amorphous indium-gallium oxide (1:1 In:Ga), Ga atom (neighbours O at 1.95, 1.95, 1.97 and 1.97 Å; H at 1.55 Å; nearest metal In at 2.82 Å; 1.55 Å from the defect) at interstitial H (charge -1; as H on metal; nearest metals Ga at 1.5 Å, In at 2.0 Å, In at 2.8 Å, Ga at 3.1 Å and In at 3.5 Å) by HSE06 on r2SCAN geometries (remark: such values missed their lab check; a learned potential made the glass; usually not the lowest form at this charge) => nuclear quadrupole coupling constant C_Q of ⁷¹Ga -30.9 MHz, quadrupole asymmetry parameter η 0.63
the gas-phase protolysis SiHI2OH + H2O → SiI2(OH)2 + H2 by PW6B95-D3(BJ)//ωB97X-D3(BJ) => H(products) − H(reactants) at 298 K -95.5 kJ mol⁻¹
corundum (Al₂O₃), Cr replacing Al, charge -1, spin 2, about C1 symmetry, nucleus: Al with 6 O at 1.85 to 1.99 Å, 3.47 Å from the atom with the most spin by PBEsol on HSE06 geometries => ²⁷Al CQ -5.65 MHz, net spin within the atom's Voronoi cell 0.004 electrons
HfZrO4 in Pc, Sc on Hf's site next to Y on Zr's site, polar orthorhombic phase, Hf and Zr in alternate (001) planes, charge 0, atom: Y with 7 O at 2.19 to 2.36 Å, part of the defect by r2SCAN ΔSCF (remark: such values missed their lab check, which had only other elements) => Y 3d core-level shift with respect to Y_Hf in the -1 charge state 0.33 eV, initial-state term of ΔEB(Y 3d) (reference: Y on the Hf site, defect charge -1) 0.32 eV, final-state contribution to the Y 3d core-level shift relative to Y on the Hf site in charge state -1 0.01 eV